DFT results

HSE06 on r2SCAN geometries run on a-In-Zn-O (cation ratio In:Zn = 2:1), O atom (bonded to 2 In and 1 Zn at 1.99 to 2.09 Å), melt-quench model no. 7, without defects (remark: such values missed their lab check; a learned potential made the glass) finished: ¹⁷O quadrupolar coupling constant C_Q = -3.10 MHz